{"compound": "gaseous Se(OMe)2", "system": "name: dimethoxoselenium", "method": "ωB97M-V//ωB97X-D3(BJ)", "Se 4p character of the added electron's orbital in the geometry-optimised anion [%]": 59, "O 2p character of the added electron's orbital in the geometry-optimised anion [%]": 35, "r.m.s. radius of the attached electron's orbital in the geometry-optimised anion [Å]": 1.8}
{"compound": "gaseous SeH(OtBu)", "system": "name: (tert-butoxo)hydridoselenium", "method": "ωB97M-V//ωB97X-D3(BJ)", "Se 4p character of the added electron's orbital in the geometry-optimised anion [%]": 85, "O 2p character of the added electron's orbital in the geometry-optimised anion [%]": 9, "r.m.s. radius of the attached electron's orbital in the geometry-optimised anion [Å]": 1.7}
{"compound": "gaseous SeH(OEt)", "system": "name: ethoxohydridoselenium", "method": "ωB97M-V//ωB97X-D3(BJ)", "Se 4p character of the added electron's orbital in the geometry-optimised anion [%]": 85, "O 2p character of the added electron's orbital in the geometry-optimised anion [%]": 9, "r.m.s. radius of the attached electron's orbital in the geometry-optimised anion [Å]": 1.7}